Calculated properties

compound  space group  system  functional  result
Hf3Zr5C4S2O2  Pm  -  DFT (PBEsol)  enthalpy of formation -1.64 eV/atom
Hg3Zn4Te7  Cm  -  HSE06 hybrid DFT  enthalpy of formation -0.47 eV/atom
Pd8Zn2Sb  C2/m  -  PET-OMat-S (machine-learned potential)  bulk modulus B0 141 GPa
Cs2SnO2  P-1  constrained to the Cs2PbO2 lattice  HSE06 hybrid DFT  calculated Eg (direct) 2.303 eV